DFT results

Q: What does r2SCAN give for an O atom (bonded to 3 Ga; 2.57 Å from the defect) at an O vacancy holding one H (charge +1; as H on metal; the missing O was bonded to 3 Ga; nearest metals Ga at 1.8 Å, Ga at 2.2 Å, Ga at 2.3 Å, Ga at 3.1 Å and Ga at 3.6 Å) in amorphous Ga2O3 (remark: not checked against measurements; a learned potential made the glass; without the cell's charged background, about 0.2 eV higher per unit of positive charge; with the core hole its sign may differ)?
A: The initial-state O 1s core-level binding energy shift relative to the O average in the defect-free film is 0.28 eV and the initial-state oxygen 1s core-electron binding energy minus that of the same atom without the defect is -0.19 eV.

Task: estimate the rev-vdW-DF2//r2SCAN+rVV10 result for the removal of one surface atom as NbF3(g) on bare Nb(110) following fluorine adsorption, 9.8 × 10¹⁴ cm⁻² F added (0.92 nm² surface cell) (remark: not checked against measurements; an upper bound).
Answer: lowest removal energy found among the sites, with any ligands supplied by the surface 7.46 eV

Q: What does optB88-vdW on rev-vdW-DF2 geometries give for an ordered monolayer of the thiol C12H10S (R-SH → RS* + ½ H2, R = biphenyl-4-yl) on clean RuAl(110) (remark: not checked against measurements; r2SCAN+rVV10's magnetism here may be an artefact; a small difference, which magnifies errors; at one density or more, a ring has leant over, and binds through its carbons)?
A: The ΔE per added molecule (3.19 → 3.99 molecules/nm², ΔE < 0 favorable) is -2.8 eV.

Q: What does r2SCAN give for a C_O-C_O pair in hafnium oxide (No. 29) (charge +2, at a 4-fold site of O, C1 symmetry, local vibrational mode: the only one, mainly a stretch of C-C)?
A: The KE(C)/KE(mode) for one of the defect's two C atoms is 0.50 and the fractional contribution to the mode's kinetic energy from the defect's other carbon atom is 0.50.

Q: What does HSE06 give for a Ge_Al-Ge_Al pair in aluminum nitride (charge -1, spin 1/2, about Cs symmetry, nucleus: N with 3 Al at 1.81 to 1.93 Å and 1 Ge at 1.88 Å, 1.88 Å from the atom with the most spin) (remark: this charge is never the stable one)?
A: The nitrogen-14 hyperfine interaction tensor eigenvalue closest to zero is 14.0 MHz, the principal component of A(¹⁴N) with the second-largest magnitude is 15.0 MHz, the largest-magnitude principal value of the ¹⁴N hyperfine tensor is 30.8 MHz and the core spin-polarisation contribution to the ¹⁴N Fermi contact term is -5.17 MHz.

Task: estimate the r2SCAN+rVV10 result for antipolar orthorhombic (Pbca) HfO2 with Gd on 6.25% of the cation sites and compensating vacancies on 1.56% of the O sites (clamped to the polar phase's (111) plane at +2% biaxial strain, in its own lowest orientation, one quasi-random Hf30Gd2O63 cell).
Answer: V per cation 34.25 Å3 and average in-plane stress (positive = tensile, negative = compressive) 7.3 GPa

Q: What does PBEsol give for Mg diffusion along the Σ17 (410)[001] symmetric tilt grain boundary in fcc Cu (remark: the same calculation in r2SCAN missed its lab check)?
A: The E_seg relative to the most stable bulk Cu site (negative = bound) is -1.03 eV.

Task: estimate the r2SCAN+rVV10 result for GaN (101̄0) slab with every top Ga bonded to one OH and every top N to one H, after swapping 6.1 OH/nm² for Br (0.99 nm² surface cell).
Answer: Bader charge state (average net charge) of newly added Br attached to 1 Ga -0.54 e and average Br–Ga bond length of added Br bonded to 1 Ga 2.313 Å